Task: estimate the PBEsol result for NbW2RuN4 (P3m1).
Answer: softest optical mode frequency at q = 0 (negative if unstable) 77.27 1/cm, phonon-induced electrical resistivity parallel to the basal plane at 300 K 35.35 μΩ·cm, c-axis electron-phonon resistivity at 300 K 344.3 μΩ·cm, λ 1.043 and electronic mean free path at T = 300 K 2.093 nm

Q: What does LDA give for Sn2CdPbSe4 (P2/m, monoclinic)?
A: The softest optical mode frequency at q = 0 (negative if unstable) is 38.64 1/cm.

Q: What does HSE06 give for Sr2PbO4 (strontium orthoplumbate) (P21/m, monoclinic)?
A: The softest optical mode frequency at q = 0 (negative if unstable) is -75.13 1/cm.

Task: estimate the HSE12s result for Ir2CoTa (I-4m2, tetragonal).
Answer: softest optical mode frequency at q = 0 (negative if unstable) 97.82 1/cm

Q: What does PET-MAD-S 1.6 (machine-learned potential) give for Al2Sc2Y3N7 (R-3m, rhombohedral)?
A: The softest optical mode frequency at q = 0 (negative if unstable) is 77.96 1/cm.

Q: What does HSE06 give for HgCd4SSe4 (R3m, rhombohedral)?
A: The softest optical mode frequency at q = 0 (negative if unstable) is 22.25 1/cm.

Task: estimate the PBEsol result for NbRuRhPt (Pmmm).
Answer: softest optical mode frequency at q = 0 (negative if unstable) 130.0 1/cm, λ 0.254 and electronic mean free path at T = 300 K 12.71 nm

Task: estimate the PET-MAD-S 1.6 (machine-learned potential) result for InAl3P2SbAs (Amm2).
Answer: softest optical mode frequency at q = 0 (negative if unstable) 41.67 1/cm

Q: What does PBEsol give for InIrTiBa (F-43m, cubic)?
A: The softest optical mode frequency at q = 0 (negative if unstable) is 70.79 1/cm.

Q: What does PET-OMat-S (machine-learned potential) give for Sr2Cr2OSe2F2 (I4/mmm) (at 12 GPa)?
A: The softest optical mode frequency at q = 0 (negative if unstable) is 90.85 1/cm.

Q: What does HSE06 give for SnSe3 (P4/mmm, tetragonal) (remark: doubtful)?
A: The softest optical mode frequency at q = 0 (negative if unstable) is 52.47 1/cm.

Task: estimate the PBEsol result for Ag2Ga2S3Te (C2) (+1.5% biaxial strain in the (010) plane, other dimensions held).
Answer: softest optical mode frequency at q = 0 (negative if unstable) 29.81 1/cm

Task: estimate the LDA result for ZnY2GeN4 (I-4, tetragonal).
Answer: softest optical mode frequency at q = 0 (negative if unstable) 150.8 1/cm

Task: estimate the PET-OMAD-S (machine-learned potential) result for CaScCuTe3 (Cmcm).
Answer: softest optical mode frequency at q = 0 (negative if unstable) 44.39 1/cm

Task: estimate the r2SCAN result for Cd2Ru (P4/mmm, tetragonal) (lattice fixed to that of RuIn2).
Answer: softest optical mode frequency at q = 0 (negative if unstable) 71.46 1/cm

Q: What does PBEsol give for Ga5InSb6 (R3, rhombohedral) ((0001) in-plane biaxial strain of -1%)?
A: The softest optical mode frequency at q = 0 (negative if unstable) is 34.32 1/cm.